DFT results

With DFT-PBEsol, we obtain for RuPt (C2/m) a density of states within about 0.4 eV of the Fermi level of 1.010 states/eV per atom. Calculations on substitutional tin on the iridium site in A15 Cr3Ir (12.5% Sn) with MS2 yield a density of states within about 0.4 eV of the Fermi level of 1.202 states/eV per atom. Calculations on Y2CuAl3 (P6_3/mmc) with r²SCAN+D3(BJ)-ATM yield a density of states within about 0.4 eV of the Fermi level of 0.574 states/eV per atom. Calculations on a neutral antimony self-interstitial in ordered Ca4Sb2.5P0.5 (I-4) (28-atom cell) with GAM yield a density of states within about 0.4 eV of the Fermi level of 0.429 states/eV per atom. Calculations on Sr8RhAu2 (C2/m) with r²SCAN+SOC yield a density of states within about 0.4 eV of the Fermi level of 0.669 states/eV per atom. With DFT-r2SCAN, we obtain for a neutral iron-on-hafnium antisite defect (site 1 of 2) in Hf3FePt12 (P4/mmm) (32-atom cell) a density of states within about 0.4 eV of the Fermi level of 0.514 states/eV per atom, a spin polarisation near the Fermi level of -27.90 %, a net spin moment of the cell of 15.04 μB and a largest spin moment on one atom of 3.705 μB. With LDA (VWN), we obtain for substitutional cadmium on the palladium site in L12 TiPd3 (1 in 24) a density of states within about 0.4 eV of the Fermi level of 1.175 states/eV per atom. Calculations on a neutral oxygen vacancy in BaLaO (P4/nmm) (24-atom cell) with vdW-DF-cx yield a density of states within about 0.4 eV of the Fermi level of 1.194 states/eV per atom. Calculations on Cr3Co (Pm-3n) with DFT-r2SCAN yield a density of states within about 0.4 eV of the Fermi level of 0.899 states/eV per atom, a spin polarisation near the Fermi level of 5.96 % and a largest spin moment on one atom of 1.467 μB. With DFT-r2SCAN, we obtain for substitutional arsenic on the tin site in IrSn (P-3m1) (1 in 18) a density of states within about 0.4 eV of the Fermi level of 0.377 states/eV per atom. Calculations on substitutional gold on the palladium site (site 1 of 2) in La8PtPd5 (I-4) (1 in 10) with DFT (LDA) yield a density of states within about 0.4 eV of the Fermi level of 1.048 states/eV per atom. Calculations on substitutional gallium on the silicon site in Co2CuSi2 (P4/mbm) (1 in 12) with vdW-DF3-opt1 yield a density of states within about 0.4 eV of the Fermi level of 0.354 states/eV per atom. With DFT-HSE06, we obtain for a neutral aluminum vacancy (site 2 of 3) in ordered Ga0.25Al0.75P0.25Sb0.75 (R3m) (32-atom cell) a density of states within about 0.4 eV of the Fermi level of 0.201 states/eV per atom. With DFT-PBEsol, we obtain for a neutral germanium-on-niobium antisite defect in NbPtGe (P-6m2) (36-atom cell) a density of states within about 0.4 eV of the Fermi level of 0.610 states/eV per atom. Calculations on a neutral arsenic-on-gold antisite defect in SrAuAs (P-6m2) (24-atom cell) with DFT-HSE06 yield a density of states within about 0.4 eV of the Fermi level of 0.130 states/eV per atom. Calculations on A15 V3Sn with SCAN+rVV10 yield a density of states within about 0.4 eV of the Fermi level of 1.252 states/eV per atom.